CaZr₂Ru₂ [#139]; rev-vdW-DF2; mean atomic volume: 22 A^3/atom
NaCuS [F-43m]; PBEsol+D3(BJ); mean atomic volume: 16 A^3/atom